Computed values

Ag16AuIn15Te24Se8 (P1)
functional: r2SCAN+rVV10
remark: the magnetic order is undecided
magnetic moment per atom: 0.02 Bohr magnetons per atom